transition-state theory on rev-vdW-DF2//r²SCAN+rVV10 predicts that the reaction MoO2Cl2 → MoO2Cl* + Cl* at a full inhibitor layer of acetylacetone (enol) (bound by Hacac → C5H7O2* + ½ H2; 3.4 per nm²), less one molecule per cell, on clean (100) surface of TiN (1.78 nm² supercell, gas pressure 10 Pa) (remark: not checked against measurements; from a constrained structure, not a true saddle; its electronic state is in doubt; the rate leaves out the wait in a deeper state, so may be far too fast; the top may be a constrained point on the way into the layer; with estimated vibrations) has a log10 of the rate constant of the reverse reaction in s⁻¹ at 400 °C of -3.2 and a log10 of the reactive sticking coefficient at 400 °C of -1.1.